Simulation summary

| crystal | symmetry | case | functional | result |
|---|---|---|---|---|
| chalcopyrite MgGeSb₂ | - | (101) surface, Sb termination above Mg and, on the other side, Mg termination above Sb | r²SCAN+rVV10 | surface energy averaged over both terminations 0.73 J/m^2; isotropic part of the mean tensile surface stress 1.2 N/m |
| cubic Ga₈BiAs₇ | F4̄3m | (100) surface, a half layer of Ga termination above 4 As, 4 Ga and BiAs₃ and, on the other side, a half layer of Ga termination above BiAs₃, 4 Ga and 4 As | r²SCAN | surface energy averaged over both terminations 0.88 J/m^2; isotropic part of the mean tensile surface stress 0.5 N/m |
| CaGa4 | C2/m | (110) surface, ending in Ca over Ga and, on the other side, ending in Ga over Ga and Ga | r²SCAN | surface energy averaged over both terminations 0.82 J/m^2; isotropic part of the mean tensile surface stress 1.0 N/m |
| GdNi4P2 | P42/mnm | (100) surface, ending in Ni over Ni and P and, on the other side, ending in Gd over Ni | r²SCAN | surface energy averaged over both terminations 1.96 J/m^2; isotropic part of the mean tensile surface stress 1.3 N/m |
| hexagonal TmMgGa | P6̄2m | (112̄1) surface, 2 Ga termination above 2 Tm and, on the other side, MgGa termination above Tm | r²SCAN | surface energy averaged over both terminations 1.24 J/m^2; isotropic part of the mean tensile surface stress 0.6 N/m |
| tetragonal BeZnSi₂P₄ | I4̄ | (110) surface, BeSiP₂ termination above ZnSiP₂ and, on the other side, ZnSiP₂ termination above BeSiP₂ | r²SCAN | surface energy averaged over both terminations 1.07 J/m^2; energy of the lowest unoccupied surface state below the CBM 0.70 eV; isotropic part of the mean tensile surface stress 0.8 N/m |
| cubic YbCu₄Cd | F4̄3m | (100) surface, Yb termination above 2 Cu and, on the other side, 2 Cu termination above Cd | r²SCAN | surface energy averaged over both terminations 1.38 J/m^2; isotropic part of the mean tensile surface stress 1.4 N/m |
| Ba5Al5Sn | P-6m2 | (10-11) surface, ending in Ba (out of BaAl) over half a plane of Ba and Al3Sn and, on the other side, ending in half a plane of Ba over Al (out of BaAl) and BaAl | r²SCAN | surface energy averaged over both terminations 0.66 J/m^2; isotropic part of the mean tensile surface stress 0.8 N/m |
| Sc4GeSe3 | I4/mmm | (001) surface, ending in Sc2GeSe over Sc and, on the other side, ending in Sc over 2 Se | r²SCAN | surface energy averaged over both terminations 0.65 J/m^2; isotropic part of the mean tensile surface stress 1.7 N/m |
| orthorhombic La₂Cu₃Ga | Fmmm | (001) surface, CuGa termination above 2 Cu and, on the other side, 2 La termination above CuGa | r²SCAN | surface energy averaged over both terminations 1.24 J/m^2; isotropic part of the mean tensile surface stress 0.9 N/m |
| hexagonal Sc₃Ru₃As₂P | P6̄2m | (0001) surface, Ru₃As₂ termination above Sc₃P and, on the other side, Sc₃P termination above Ru₃As₂ | r²SCAN | surface energy averaged over both terminations 2.24 J/m^2; isotropic part of the mean tensile surface stress 0.7 N/m |
| rhombohedral Fe₃Al₁₃ | R3c | (101̄1) surface, 2 Al termination above Al and, on the other side, FeAl₃ termination above Al | r²SCAN | surface energy averaged over both terminations 1.39 J/m^2; isotropic part of the mean tensile surface stress 2.3 N/m |